{"formula": "monoclinic Pb3SnSeS3", "sg": "Cm", "xc": "PBEsol", "G_Hill [GPa]": 29.35, "Hill-averaged Young's modulus [GPa]": 74.97, "maximum zone-centre vibrational frequency of the computational cell [cm-1]": 213.6, "mixing enthalpy with respect to C2/m Pb3SnS4 and C2/m Pb3SnSe4 [meV per atom]": 4.252, "Poisson's ratio (Hill)": 0.277, "longitudinal sound speed in the polycrystalline material [km/s]": 3.597}
{"formula": "tetragonal MgAu2Al", "sg": "P4/mmm", "xc": "PET-OMat-S (machine-learned potential)", "lowest ω_opt(Γ) (< 0 if imaginary) [cm-1]": 47.87}
{"formula": "rhombohedral Ti7TaC4", "sg": "R3m", "xc": "GFN1-xTB (tight binding)", "cell volume per atom [Å³ per atom]": 11.9}
{"formula": "tetragonal InGaAsSb", "sg": "P4mm", "xc": "PBEsol", "in-plane ρ_0 × λ (⊥ c) [10⁻¹⁶ Ω m²]": 10.69, "ρ_0λ along c [10⁻¹⁶ Ω m²]": 46.87}
{"formula": "tetragonal AuFe2Zn", "sg": "P4/mmm", "xc": "MN12-SX", "near-Fermi-level density of states (DOS, window half-width ≈ 0.2 eV) [states/eV per atom]": 0.241, "spin polarization near E_F [%]": -37.00, "maximum site-projected spin moment [μB]": 3.173}
{"formula": "IrRhPt4Al4", "sg": "C2/m", "xc": "PBEsol", "bulk modulus [GPa]": 196}
{"formula": "cubic KLi2P", "sg": "Fm-3m", "xc": "PBEsol", "remark": "doubtful", "CBM effective mass [m_e]": 0.57}
{"formula": "rhombohedral V6Mo", "sg": "R-3", "case": "biaxial ε_∥ = +3%, (0001) plane", "xc": "MACE-MPA-0 (machine-learned potential)", "strain energy [meV per atom]": 9.786, "mean biaxial stress (tension positive) [GPa]": 3.659}
{"formula": "Be2Sn2PAs3", "sg": "C2", "case": "+3% biaxial strain in the (001) plane", "xc": "r2SCAN", "strain energy [meV per atom]": 16.58, "mean biaxial stress (tension positive) [GPa]": 3.936}
{"formula": "monoclinic CdMg3S2Te2", "sg": "Pm", "case": "biaxial ε_∥ = +0.75%, (001) plane", "xc": "r2SCAN", "strain energy [meV per atom]": 0.823, "mean biaxial stress (tension positive) [GPa]": 0.607}
{"formula": "GaAl2N3", "sg": "P3m1", "case": "-3% uniaxial strain along [0001]", "xc": "r2SCAN", "lattice parameter a [Å]": 3.137, "lattice parameter c [Å]": 7.417, "density [g/cm^3]": 4.353, "nearest-neighbor distance averaged over all atoms [Å]": 1.875, "minimum first-shell coordination distance d_min of Ga [Å]": 1.921, "distance from Ga to its farthest first-shell neighbor [Å]": 1.930}
{"formula": "monoclinic VNi", "sg": "P21/m", "xc": "CHGNet 0.3.0 (machine-learned potential)", "remark": "without LO-TO splitting", "highest optical phonon frequency at Γ [cm-1]": 263}